First-principles data

compound & space group & system & theory & remark & result \\
\hline
Ir$_2$RhAl$_3$ & P4/mmm & neutral Ir monovacancy, relative to the pure elements, supercell of 24 atoms & MACE-MPA-0 (machine-learned potential) & - & ΔE$_f$ 1.72 eV \\
La$_5$Pb$_3$Sb & P6$_3$/mcm & Sn-on-Pb substitution, dopant: Sn, 16.7% & PBEsol & - & density of states within about 0.4 eV of the Fermi energy 0.998 states/eV per atom \\
Sr$_2$SnPbH$_{12}$ & R$\bar{3}$ & - & HSE03 & doubtful: it includes the strain energy of another functional's geometry & ΔH$_{mix}$ relative to SrPbH$_6$ (R$\bar{3}$) and SrSnH$_6$ (R$\bar{3}$) 0.890 meV per atom \\
Y$_3$CoTe(110) slab & P2$_1$/m & 13.8 Å thick film & HSE06 & doubtful: it includes the strain energy of another functional's geometry & E$_{surf}$ 1.10 J m-2 \\